Simulation summary

We ran SevenNet-l3i5 (machine-learned potential) on ZnMo₂ (space group P3̄m1) and found that its ΔE_f is 0.13 eV per atom. We ran PET-OMat-S (machine-learned potential) on Cu₂LuYTe₄ (space group P2/m) and found that its ΔE_f is -0.87 eV per atom. We ran HSE06 on AlNiRuMn (space group F4̄3m) and found that its ΔE_f is -0.53 eV per atom. We ran MACE-MPA-0 (machine-learned potential) on TlSrLiCl₆ (space group P312) and found that its ΔE_f is -1.60 eV per atom. We ran vdW-DF-cx on NaCuS (space group P63/mmc) and found that its ΔE_f is -0.79 eV per atom. We ran PBEsol on Sc₂CuAgSe₄ (space group I4̄2m) and found that its ΔE_f is -0.93 eV per atom. When CsCl-type AlY is calculated with r2SCAN, the ΔE_f is -0.46 eV per atom. When PbRa₂BaF₈ (space group P4/mmm) is calculated with r2SCAN, the ΔE_f is -3.71 eV per atom. We ran optB88-vdW on ordered Cs₀.₅Li₂.₅Bi (space group P3m1) (remark: doubtful: it includes the strain energy of another functional's geometry) and found that its ΔE_f is -0.55 eV per atom. We ran HSE06 on Sn₃TeS₂Se₃ (space group P3m1) (remark: doubtful: it includes the strain energy of another functional's geometry) and found that its ΔE_f is -0.31 eV per atom. We ran HSE06 on CsK₂OI (space group P4/mmm) and found that its ΔE_f is -1.27 eV per atom. We ran r2SCAN on tetracobalt nitride (space group Pm3̄m) and found that its ΔE_f is 0.07 eV per atom. We ran RPA@r2SCAN on PtRu (space group P6̄m2) and found that its ΔE_f is 0.09 eV per atom. When KF₃ (space group R3̄m) is calculated with PBEsol, the ΔE_f is -1.48 eV per atom. We ran AM05 on Pt₄VMnTa₂ (space group Cmmm) (remark: doubtful: it includes the strain energy of another functional's geometry) and found that its ΔE_f is -0.58 eV per atom. When RuCoCaGe₂ (space group I4̄m2) is calculated with optB86b-vdW, the ΔE_f is -0.49 eV per atom. We ran PET-OMat-S (machine-learned potential) on Cd₂HgSTe₂ (space group C2) and found that its ΔE_f is -0.31 eV per atom. When AlAgCsF₆ (space group C2) is calculated with HSE06, the ΔE_f is -2.62 eV per atom. When scandium oxysulfide (space group P3̄m1) is calculated with WC (remark: doubtful: it includes the strain energy of another functional's geometry), the ΔE_f is -3.14 eV per atom. When Sc2O2S (hexagonal, P63/mmc) is measured, the formation enthalpy is -1828 kJ/mol (298 K). When strontium bromide (space group Pnma) is calculated with HSE06, the ΔE_f is -2.38 eV per atom. Experiment gives SrBr2 (P4/n) a formation enthalpy of -717.6 kJ/mol (298 K). When stannite-type copper zinc germanium selenide is calculated with r2SCAN, the ΔE_f is -0.43 eV per atom. We ran r2SCAN on Al₂LuN₃ (space group Imm2) and found that its ΔE_f is -1.56 eV per atom. We ran r2SCAN on MgAgSeSO6 (space group Cm) and found that its ΔE_f is -1.24 eV per atom. We ran vdW-DF on Zn5SnSi (space group P4/mmm) and found that its ΔE_f is 0.16 eV per atom.